DFT results

Formula, Symmetry, Theory, Result
CaF2, Pnma, GGA-PBE, conduction-band effective mass 0.53 m₀
antiperovskite Ti₃AlC, -, LDA, mean density of states in a window of roughly ±0.2 eV centred on E_F 0.612 states/eV per atom